Computed values

formula, symmetry, theory, V/N [A^3/atom]
LiPH2Se2, C2/m, r²SCAN+D4, 18.4